| Crystal | Case | Functional | Minimum adsorbate–surface N–Ru distance [Å] | Longest C-N bond length in the adsorbate [Å] | Intra-adsorbate N–N bond length [Å] |
|---|---|---|---|---|---|
| (CH3)2NNH2 adsorbed on Ru(0001) precovered with 9.8 O per nm² | 1.02 nm² cell | rev-vdW-DF2 | 2.19 | 1.49 | 1.49 |